Simulation summary

Q: What does r2SCAN give for interstitial F in bixbyite In2O3 [Ia-3] (charge -1) (remark: such values missed their lab check, which had only other elements)?
A: The mean initial-state In 3d binding energy shift of 3 atoms at 2.2 Å from the defect centre, relative to the pristine crystal is -0.37 eV, the initial-state ΔBE(In 3d) vs. defect-free crystal (single atom at r = 2.4 Å from defect center) is -0.20 eV, the mean initial-state In 3d binding energy shift of 2 atoms at 3.8 Å from the defect centre, relative to the pristine crystal is -0.37 eV and the mean initial-state In 3d binding energy shift of 2 atoms at 4.2 Å from the defect centre, relative to the pristine crystal is -0.43 eV.